Simulation summary

| formula | symmetry | method | remark | ΔE relative to P6222 [meV per atom] |
|---|---|---|---|---|
| rutile-type silicon(IV) oxide | - | r2SCAN+D3(BJ) | doubtful: it includes the strain energy of another functional's geometry | 85.83 |
| trigonal tin(IV) oxide | P3_121 | LDA | - | -194.4 |
| tetragonal tungsten silicide | - | PBEsol+SOC | doubtful: it includes the strain energy of another functional's geometry | -71.31 |
| cristobalite-type germanium(IV) oxide | P4_12_12 | PBE+D3 | - | -82.66 |
| monoclinic lutetium(III) phosphate | P2_1/c | PBE+D3(BJ) | doubtful: it includes the strain energy of another functional's geometry | -24.64 |